crystal  space group  system  functional  result
Al7InN8  Cm  Re_In, chemically ordered alloy  r2SCAN  distance from the Re atom to its nearest neighbour, N (charge +1) 1.92 Å; displacement of the Re atom from the lattice site (charge +1) 0.26 Å; distance from the Re atom to its nearest neighbour, N (charge 0) 1.99 Å; displacement of the Re atom from the lattice site (charge 0) 0.44 Å
Al7N8Sc  Cm  Re_Al, ordered-alloy cell, site 2a, N coordination number 4, mean interatomic distance to these N atoms 1.91 Å  HSE06  distance from the Re atom to its nearest neighbour, N (charge +1) 1.94 Å; displacement of the Re atom from the lattice site (charge +1) 0.37 Å; distance from the Re atom to its nearest neighbour, N (charge 0) 1.95 Å; displacement of the Re atom from the lattice site (charge 0) 0.39 Å; distance from the Re atom to its nearest neighbour, N (charge -1) 1.93 Å; displacement of the Re atom from the lattice site (charge -1) 0.43 Å